Simulation summary

1. bixbyite indium(III) oxide, interstitial fluorine atom next to substitutional molybdenum on the indium site (F_i–Mo_In), charge +1, spin 1/2, on the In site with 6 O at a mean 2.19 Å, about C1 symmetry, nucleus: Mo with 6 O at 1.85 to 2.18 Å and 1 F at 2.07 Å, part of the defect and with the most spin: HSE06 hybrid DFT (remark: transition-metal guests' couplings missed their lab check; the orbital term is left out, and may be large) principal value of A(⁹⁵Mo) smallest in magnitude 61.6 MHz, principal value of A(⁹⁵Mo) second largest in magnitude 66.2 MHz, largest-magnitude principal component of the molybdenum-95 hyperfine interaction 169 MHz, core contribution to the Fermi contact term of ⁹⁵Mo 19.4 MHz